Computed values

PBE run on orthorhombic cobalt diselenide in Pnnm finished: density = 6.949 g/cm³, mean distance to the nearest neighbour = 2.398 Å, lattice constant a = 4.889 Å, lattice constant b = 5.821 Å, lattice constant c = 3.641 Å, mean distance from the Co site to its 6 nearest neighbours = 2.405 Å [observed: density 7.22 g/cm³ (hastite, calculated from X-ray cell)]
PBEsol run on GaAl2 in C2/c finished: density = 4.101 g/cm³
PBEsol run on tetragonal S4 Sn5 Te1 in I4/m finished: density = 5.614 g/cm³, mean distance to the nearest neighbour = 2.781 Å, lattice constant a = 9.244 Å, lattice constant c = 5.880 Å, mean distance from the Sn site to its 6 nearest neighbours = 2.933 Å
LDA run on VTa3Si4 in Pmm2 finished: density = 9.933 g/cm³, mean distance to the nearest neighbour = 2.570 Å, lattice constant a = 3.141 Å, lattice constant b = 7.886 Å, lattice constant c = 4.766 Å, mean distance from the V site to its 10 nearest neighbours = 2.665 Å